Simulation summary

Sn2ZnZr (space group No. 123) | optB88-vdW | formation energy: -0.2 eV per atom
zinc blende germanium carbide (space group No. 216) | GGA-PBEsol | volume: 12 Å³ per atom
cotunnite hafnia | evGW0@r2SCAN | computed smallest direct gap: 4.976 eV [observed: HfO2 (phase not stated): smallest direct gap = 5.9 eV]
GaSc6N7 (space group No. 148) | GGA-PBEsol | mean electron effective mass: 0.27 electron masses